Computed values

- Mo(110), with half a layer of O in threefold hollows (2×1), surface Mo atom (bonded to O, H and 10 Mo; 1.2 Å below the adsorbate-free surface's top heavy atom) beside reacted Ta(NMe2)5 (split into C8H24N4Ta (on Mo and O) and C2H6N (on Mo)), coverage 0.89 per nm²: PBEsol ΔSCF on r²SCAN+rVV10 geometries (remark: its lab check passed, but had no case like this; other products may be lower) BE(Mo 3d5/2) relative to the Fermi edge with single-line experimental calibration 227.87 eV, binding energy offset of the molybdenum 3d5/2 photoemission peak from the substrate's own peak -0.02 eV